{"formula": "Cs2ThI6", "sg": "P-3m1", "case": "(10-10) surface, 14.5 Å film", "xc": "SOGGA", "ionization energy [eV]": 5.59}
{"formula": "Zn2MgSrF8 (010) surface", "sg": "#65", "case": "10.6 Å film", "xc": "r2SCAN meta-GGA", "ionization energy [eV]": 7.65}